First-principles data

compound	space group	theory	result
TiSnTaS6 (titanium tin tantalum sulfide)	P3m1	HSE06	theoretical energy band gap 0.0 eV
BeZn2CdTe4 (beryllium zinc cadmium telluride)	P-42m	PBEsol	directional harmonic mean hole mass ⟨1/m_h*⟩⁻¹ 0.222 m0; G_VRH 23.03 GPa; polycrystalline Young's modulus (Hill) 59.88 GPa; C11 71.15 GPa; C12 40.03 GPa
AlB2N3	Cmc2_1	PBEsol	minimum optical phonon frequency ω_min at the Γ point (imaginary modes negative) 208.9 cm^-1; mean phonon thermal conductivity κ_ph at a temperature of 300 K 123.0 W/m-K; orientation-averaged phonon thermal conductivity at room temperature for isotopically pure material 128.9 W/m-K
CsYS2 (cesium yttrium sulfide)	R-3m	HSE06	theoretical minimum direct band gap 3.698 eV